Computed values

1. regular Zn-O bond near the a-HfO2/a-InGa3Zn2O8 interface, 0.3 Å into the amorphous HfO2 from interface 1, total charge 0, reaction: Zn-O + H2 → Zn-H + H-O: HISS (remark: one path at one site in one model; the bonds that change differ from those named; an end point may not be fully relaxed; may include a change elsewhere in the stack; the end differs between HSE06 and r2SCAN; not checked against measurements) energy change from the isolated neutral site and gaseous H2 to the final state 0.44 eV